skippenite (Bi2Se2Te), under biaxial strain of -0.75% in the (0001) plane
functional: rVV10
strain-induced change in total energy: 0.792 meV atom⁻¹
half-trace of the in-plane stress tensor (compression negative): -0.531 GPa

Ga4AlAs3Sb2 [R3m], under biaxial strain of -2.4% in the (10-10) plane
functional: r²SCAN
strain-induced change in total energy: 12.93 meV atom⁻¹
half-trace of the in-plane stress tensor (compression negative): -3.459 GPa

MgAg2SnSe4 [I-42m], under biaxial strain of -0.5% in the (100) plane
functional: rMS-RPBEl
strain-induced change in total energy: 0.195 meV atom⁻¹
half-trace of the in-plane stress tensor (compression negative): -0.210 GPa

Zn4InGaO7 [P6_3/mmc], uniaxially strained by +3% along [1-100], zero transverse strain
functional: GGA-PBEsol
strain-induced change in total energy: 7.290 meV atom⁻¹
uniaxial stress (tension positive): 6.505 GPa

Pt3Au2Cu [P-3m1], -1.5% strain applied along the [1-100] axis
functional: EAM (force field)
strain-induced change in total energy: 1.484 meV atom⁻¹
uniaxial stress (tension positive): -2.122 GPa

HgHfCl6 [R-3], +4.5% uniaxial strain along [0001]
functional: GGA-PBEsol
strain-induced change in total energy: 5.344 meV atom⁻¹
uniaxial stress (tension positive): 1.533 GPa

PbCdSn2Se4 [C2/m], +1.5% biaxial strain in the (010) plane
functional: GGA-PBEsol
strain-induced change in total energy: 3.216 meV atom⁻¹
half-trace of the in-plane stress tensor (compression negative): 1.297 GPa

1T-hafnium diselenide, -1% strain applied along the [0001] axis
functional: r2SCAN+D3(BJ)
strain-induced change in total energy: 0.362 meV atom⁻¹
uniaxial stress (tension positive): -0.394 GPa

InGaAl2P4 [P-42m], +2.4% strain applied along the [001] axis
functional: TM
strain-induced change in total energy: 2.671 meV atom⁻¹
uniaxial stress (tension positive): 1.825 GPa

wurtzite CdSe [P63mc], +1% biaxial strain in the (10-10) plane
functional: TPSS
strain-induced change in total energy: 1.063 meV atom⁻¹
half-trace of the in-plane stress tensor (compression negative): 0.631 GPa

Mg5ZnO6 [R32], +1% biaxial (0001) strain at constant perpendicular cell length
functional: rigid-ion Morse (force field)
strain-induced change in total energy: 2.161 meV atom⁻¹
half-trace of the in-plane stress tensor (compression negative): 3.002 GPa

CaS3 [Aea2], -2.25% biaxial strain in the (001) plane, other dimensions held
functional: r²SCAN
strain-induced change in total energy: 7.296 meV atom⁻¹
half-trace of the in-plane stress tensor (compression negative): -2.450 GPa

ordered Si0.5Sn0.5 [Fmmm], under biaxial strain of +0.8% in the (010) plane
functional: SevenNet-l3i5 (machine-learned potential)
strain-induced change in total energy: 1.242 meV atom⁻¹
half-trace of the in-plane stress tensor (compression negative): 0.849 GPa

Al3PAs2 [P3m1], +2.4% biaxial (0001) strain at constant perpendicular cell length
functional: GGA-PBEsol
strain-induced change in total energy: 14.14 meV atom⁻¹
half-trace of the in-plane stress tensor (compression negative): 4.099 GPa

TaPd2 [Cmcm], under biaxial strain of -0.8% in the (001) plane
functional: HSE
remark: doubtful
strain-induced change in total energy: 2.984 meV atom⁻¹
half-trace of the in-plane stress tensor (compression negative): -3.905 GPa

MgHgZnCdTe4 [Cm], -3% biaxial (010) strain at constant perpendicular cell length
functional: r2SCAN+D4+SOC
strain-induced change in total energy: 18.95 meV atom⁻¹
half-trace of the in-plane stress tensor (compression negative): -3.257 GPa

Li2O [Pnma], +2.4% biaxial strain in the (001) plane
functional: r2SCAN+D3(BJ)-ATM
strain-induced change in total energy: 5.075 meV atom⁻¹
half-trace of the in-plane stress tensor (compression negative): 4.359 GPa

D019 Fe3Ga [P63/mmc], -0.8% uniaxial strain along [0001]
functional: PET-OMat-S (machine-learned potential)
strain-induced change in total energy: 0.557 meV atom⁻¹
uniaxial stress (tension positive): -1.804 GPa

yttrium dialuminide [P6/mmm], under biaxial strain of +1% in the (0001) plane
functional: r²SCAN
remark: doubtful
strain-induced change in total energy: 1.900 meV atom⁻¹

wurtzite InP [P63mc], -2.4% uniaxial strain along [11-20], other dimensions held
functional: MACE-MPA-0 (machine-learned potential)
strain-induced change in total energy: 5.236 meV atom⁻¹
uniaxial stress (tension positive): -2.667 GPa

wurtzite magnesium telluride [P6_3mc], under biaxial strain of -1.5% in the (0001) plane
functional: PET-MAD-S 1.6 (machine-learned potential)
strain-induced change in total energy: 2.911 meV atom⁻¹
half-trace of the in-plane stress tensor (compression negative): -0.899 GPa

B11 TiAg [P4/nmm], +3.6% shear, axes [100] and [001]
functional: MACE-MPA-0 (machine-learned potential)
strain-induced change in total energy: 3.857 meV atom⁻¹
stress in shear: 1.946 GPa

c-hafnium(IV) nitride, -3% strain applied along the [110] axis
functional: r²SCAN
strain-induced change in total energy: 10.53 meV atom⁻¹
uniaxial stress (tension positive): -11.04 GPa

rock-salt PbTe [Fm-3m], +2.25% uniaxial strain along [110], other dimensions held
functional: r2SCAN+SOC
strain-induced change in total energy: 3.813 meV atom⁻¹
uniaxial stress (tension positive): 1.525 GPa